First-principles data

Within DFT (r2SCAN), Al as a dilute alloying solute in CaAuIn2 in No. 63 (remark: it replaces In; with a chemical potential of -0.26 eV for the replaced atom) is found to have a heat of solution from its element of -0.15 eV.

Within DFT (r2SCAN), the CaPd2Si2(1 0 3) surface in No. 139 (top layer Pd, then Si) is found to have a tensile surface stress averaged over directions of 0.3 N/m.

The As(Si) defect in chalcopyrite BeSiAs2 was studied in r2SCAN with HSE06 band edges, where its zero phonon line (hole capture at charge 0) equals 1.06 eV, its relaxation energy (hole capture at charge 0) equals 0.13 eV, its mean phonon energy (hole capture at charge 0) equals 36 meV, its lower bound on the Huang Rhys factor (hole capture at charge 0) equals 3.6, its classical barrier to nonradiative capture (hole capture at charge 0) equals 1.65 eV and its emission peak if radiative (hole capture at charge 0) equals 0.93 eV.

The Al(i) defect in Sr3AlP3 in No. 64 was studied in r2SCAN+rVV10 with HSE06 band edges, where its unpaired electrons (charge +3) equals 0.00, its unpaired electrons (charge +2) equals 1 and its unpaired electrons (charge +1) equals 0.00.

Within r2SCAN+rVV10 with HSE06 band edges, the V(Se) defect in AsSe2 in No. 5 (4c position, (x, y, z) = (0.03, 0.28, 0.93)) (remark: further charges may be stable; From another starting structure this defect rearranged the whole cell, so a lower form exists, its energies are upper limits, and its levels may be wrong) is found to have a transition level above valence band (+2/0) of 0.07 eV, a transition level below conduction band (+2/0) of 1.69 eV, a transition level above valence band (0/-2) of 1.25 eV and a transition level below conduction band (0/-2) of 0.52 eV.

Li on Mg's site in Ba2MgSi2O7 in P-421m (in the growth that favours it most) was studied in r2SCAN with HSE06 band edges (remark: further charges may be stable), where its formation energy with Fermi level at valence band top (charge 0) equals 1.52 eV and its formation energy with Fermi level at valence band top (charge -1) equals 3.33 eV.

The V(Ga) defect in AgCd2GaSe4 in No. 121 was studied in r2SCAN+rVV10 with HSE06 band edges (remark: further charges may be stable), where its unpaired electrons (charge +2) equals 1, its unpaired electrons (charge 0) equals 1, its unpaired electrons (charge -2) equals 1 and its unpaired electrons (charge -3) equals 0.00.

Within r2SCAN with HSE06 band edges, the V(Ti) defect in TiGeO4 in No. 14 is found to have a transition level above valence band (-3/-4) of 1.12 eV and a transition level below conduction band (-3/-4) of 2.11 eV.

Within DFT (r2SCAN), the YMnRuGe2(1 0 1) surface in No. 119 (top layer a half layer of Y, then Mn and, on the other side, top layer a half layer of Y, then Ru) is found to have a mean surface energy of 1.83 J/m² and a mean tensile surface stress averaged over directions of -0.1 N/m.

Within hybrid DFT (HSE06), the C8HN4O2Rb(1 0 1) surface in No. 14 (top layer OH (out of C3OH), then CN (out of CN2), a half layer of Rb2C8O2N2, N (out of CN2), 3 C (out of C3OH) and N, from the bulk band edges) is found to have an electron affinity of 3.8 eV.

Within DFT (r2SCAN), a random solid solution of Ta1.5Sb0.5O5 in No. 15 is found to have a mixing energy of -7.9 meV/atom, an interaction parameter of -0.147 eV per shared site, a density of 8.24 g/cm³ and a volume above Vegard's law of 0.0 %.

The O(i) defect in Ca4NiO6 in No. 167 (reservoirs: phases into which the host would decompose) was studied in r2SCAN with HSE06 band edges (remark: further charges may be stable), where its formation energy with Fermi level at valence band top (charge +2) equals 1.20 eV, its formation energy with Fermi level at valence band top (charge +1) equals 1.21 eV and its formation energy with Fermi level at valence band top (charge 0) equals 1.79 eV.

Within hybrid DFT (HSE06), the BaSe3(0 0 1) surface in No. 113 (top layer 2 Se, then Se, from the bulk band edges) is found to have an ionization potential of 6.5 eV.

NpBr3 in No. 63 was studied in r2SCAN+rVV10, where its exfoliation energy equals 15.5 meV/Å², its exfoliation energy equals 73 meV/atom and its layer ionisation energy equals 5.79 eV.

The V–Zn antisite pair in Zn2V3O8 in No. 12 (charge: 0) was studied in r2SCAN+U, where its energy to exchange two nearby atoms equals 1.04 eV.

The V(Si) defect in Cu2ZnSiTeS3 in No. 8 was studied in r2SCAN with HSE06 band edges (remark: further charges may be stable), where its zero phonon line (electron capture at charge +1) equals 1.28 eV, its relaxation energy (electron capture at charge +1) equals 0.49 eV, its mean phonon energy (electron capture at charge +1) equals 21 meV, its lower bound on the Huang Rhys factor (electron capture at charge +1) equals 23.8, its classical barrier to nonradiative capture (electron capture at charge +1) equals 0.31 eV and its emission peak if radiative (electron capture at charge +1) equals 0.78 eV.

The As(S) defect in InGeS3 in No. 162 (in the growth regime where the defect forms most readily) was studied in r2SCAN+rVV10 with HSE06 band edges, where its formation energy with Fermi level at valence band top (charge +3) equals -0.56 eV, its formation energy with Fermi level at valence band top (charge +2) equals -0.21 eV, its formation energy with Fermi level at valence band top (charge +1) equals 0.38 eV, its formation energy with Fermi level at valence band top (charge 0) equals 1.36 eV and its formation energy with Fermi level at valence band top (charge -1) equals 2.41 eV.

W migration by the interstitial mechanism in ZnSe (zinc-blende, charge +3, unpaired electrons: 3) was studied in RPA+ on HSE06's orbitals (remark: this method missed its lab check), where its migration barrier (in all three dimensions) equals 1.56 eV.

Within hybrid DFT (HSE06), the Y(Hf)-Y(Hf) associate in monoclinic HfO2 in No. 14 (remark: shallow levels aren't counted) is found to have a lowest stable charge of -2 e.

Within RPA+ on HSE06's orbitals, F diffusing interstitially in diamond-cubic Si (q=+1) (remark: At the lowest form or the saddle a carrier is only weakly bound, and spreads over much of the supercell; HSE06's gap at that k-point is only 0.46 eV in one structure, and the RPA is unsure at small gaps; The program warned of gap_may_close; not checked against measurements) is found to have a migration barrier (in all three dimensions) of 1.89 eV.

Within r2SCAN+rVV10, the Se–Te antisite pair in TeSe in No. 1 (charge: 0) is found to have an energy to exchange two nearby atoms of 0.04 eV.

The neutral V(Ta) defect in Ta2B in No. 140 (tantalum chemical potential at its upper limit) was studied in DFT (r2SCAN) (remark: Another defect let the crystal relax to a form that is 9 meV per atom lower, so the crystal may be unstable, though in a metal so small a gain may come from the sampling of k-points), where its unrelaxed formation energy equals 4.91 eV and its change of net moment equals 0.0 μB.

Within DFT (r2SCAN), the (101) surface of D023 ZrAl3 in I4/mmm (ending in half a plane of Al over Al and Zr) is found to have a work function of 4.2 eV. Experiment gives ZrAl3 (phase not stated) a work function of 3.31 eV (1400 K, approximate).

Within r2SCAN with HSE06 band edges, the H(i) defect in Ba5Si2N6 in No. 19 (remark: further charges may be stable) is found to have a transition level above valence band (+1/-1) of 1.58 eV and a transition level below conduction band (+1/-1) of 0.89 eV.

Within r2SCAN with HSE06 band edges, Ba on Sc's site in double perovskite Ba2ScTaO6 in Fm-3m (remark: further charges may be stable) is found to have a transition level above valence band (+1/-1) of 1.32 eV and a transition level below conduction band (+1/-1) of 3.34 eV.

Within RPA+ on r2SCAN's orbitals, F diffusing interstitially in rock salt MgO (q=+1) (remark: At the highest saddle the closed shell isn't the lowest electronic state; this method missed its lab check) is found to have a migration barrier (in all three dimensions) of 2.75 eV.

The In(i) defect in YIn3S6 in No. 11 (in the growth regime where the defect forms most readily) was studied in r2SCAN with HSE06 band edges (remark: further charges may be stable), where its formation energy with Fermi level in mid gap equals 0.29 eV.

Within RPA+ on HSE06's orbitals, P diffusing interstitially in zinc blende GaSb (q=+1) is found to have a migration barrier (in all three dimensions) of 0.65 eV.

Within r2SCAN with HSE06 band edges, the Sc(Ba) defect in BaSc2Si3O10 in No. 11 is found to have a transition level above valence band (+1/0) of 4.60 eV, a transition level below conduction band (+1/0) of 2.24 eV, a transition level above valence band (0/-2) of 5.81 eV, a transition level below conduction band (0/-2) of 1.03 eV, a transition level above valence band (-2/-3) of 6.41 eV and a transition level below conduction band (-2/-3) of 0.43 eV.

Within DFT (r2SCAN), the BaRhGe3(0 0 1) surface in No. 107 (top layer Rh, then 2 Ge) is found to have a work function of 4.8 eV.

Within hybrid DFT (HSE06), the C13H9MnNO5(1 1 0) surface in No. 74 (top layer H (out of C2H3), then O, H, C (out of 3 C), 2 C (out of C2H3) and C, from the bulk band edges) is found to have an ionization potential of 6.0 eV.

Sr vacancy in delta′-SrSiO3 in P21/c (site 4e at 0.22 0.1 0.13) was studied in r2SCAN with HSE06 band edges (remark: further charges may be stable), where its transition level above valence band (+2/+1) equals 0.32 eV, its transition level below conduction band (+2/+1) equals 6.18 eV, its transition level above valence band (-1/-2) equals 2.20 eV and its transition level below conduction band (-1/-2) equals 4.31 eV.